First-principles data

the aqueous cleavage of the In-As bond of In(OH)2(H2O)-AsH2 (a cluster model of InAs) by HF, 2 further explicit waters, etchant at 1 mol/L, a path on which the metal first binds the new group; ωB97M-V/SMD//B3LYP-D4 (remark: this method missed its lab check; includes the metal's uptake of water; the metal may hold too few waters); relative electronic energy of the product complex (separated reactants set to zero): -27.2 kJ mol⁻¹
aqueous Ti-O scission with the HF/H3O⁺ pair as the etchant (Ti(OH)F2-OTi(OH)3 cluster for TiO2), route starting with metal binding of the new group, in 1 M pre-associated etchant with 3 extra explicit solvent waters; ωB97M-V/SMD//B3LYP-D4 (remark: this method missed its lab check; includes the metal's uptake of water; the metal may hold too few waters; forms with a further bridge, which can be much lower, were left out); relative electronic energy of the product complex (separated reactants set to zero): -142.9 kJ mol⁻¹
H3PO4-aided breaking of the Si-Si bond by H2O under aqueous conditions in silicon modeled as the cluster Si(SiH3)2F-SiH3, associative pathway, 3 additional explicit waters, etchant concentration 1 mol/L; ωB97M-V/SMD//B3LYP-D4 (remark: this method missed its lab check); relative electronic energy of the product complex (separated reactants set to zero): -110.8 kJ mol⁻¹
aqueous cleavage of the Sn-O bond of Sn(CH3)(OH)2-OSn(OH)2CH3 (a cluster model of a tin-oxo resist) by H2O2 (keeping its O-O bond), 3 additional explicit water molecules, 1 M etchant, pathway in which the metal first binds the incoming group; ωB97M-V/SMD//B3LYP-D4 (remark: this method missed its lab check; includes the metal's uptake of water; the metal may hold too few waters; forms with a further bridge, which can be much lower, were left out); relative electronic energy of the product complex (separated reactants set to zero): -76.4 kJ mol⁻¹